DFT results

HSE06 gives trigonal TlAgPtF6 (P312) a computed E_g of 3.5 eV.
HISS+SOC gives C6H12N3OP (R3m) a computed E_g of 6.2 eV.
r2SCAN gives trigonal MgCd3SSe3 (P3m1) (-1.5% (0001) biaxial strain) a computed E_g of 1.5 eV.
In experiments on unstrained As2S2Se (amorphous), the optical gap is 1.79 eV (298 K, glass; edge at 15% transmission, 0.178 cm thick (absorption about 8 cm-1), optical transmission). DD-RSH-CAM gives rhombohedral As2S2Se (R3m) (+1% (0001) biaxial strain) a computed E_g of 0.9 eV.